{"compound": "CeTh7O16(111)", "space_group": "Fm-3m, no. 225", "method": "r2SCAN", "remark": "on the first side of (111), O next to Th, H to O", "dissociative chemisorption energy of H2O with neighbouring fragments, using the run's exchange-correlation functional [eV]": -0.79}